Simulation summary

Crystal  Space group  Method  per-atom electron population of the occupied Se(4p) states  Se 4p-band center vs. VBM (occupied states) [eV]
Mg2Cd2TeSe3  C2  r2SCAN+rVV10  5.3  -1.87